Calculated properties

* Sr4N2Cl5 (Immm): HSE06 hybrid DFT size of the largest magnetic moment inside any nitrogen atomic sphere 0.18 μ_B